Computed values

Within PET-OMat-S (machine-learned potential), TiVO4 [Pnc2] (remark: without LO-TO splitting) is found to have a highest Γ-point phonon frequency of 750 cm⁻¹.